Computed values

HSE06 run on Mo₁₀PSi₅ [I422, No. 97], Sb_{Si} (next to 8 Mo and 2 P), on 1 of 15 sublattice sites finished: density of states within about 0.4 eV of the Fermi energy = 0.547 states/eV per atom
r2SCAN run on kotulskite (palladium monotelluride) [P6₃/mmc, No. 194] finished: density of states within about 0.4 eV of the Fermi energy = 0.492 states/eV per atom
LDA run on iridium oxide (IrO₂) [Pa3̄, No. 205], F_{O}, on 1 of 16 sublattice sites finished: density of states within about 0.4 eV of the Fermi energy = 0.606 states/eV per atom
HSE06 run on NiAgCu2 [P4/mmm], Au substituting for Ni, 1 in 8 finished: density of states within about 0.4 eV of the Fermi energy = 0.294 states/eV per atom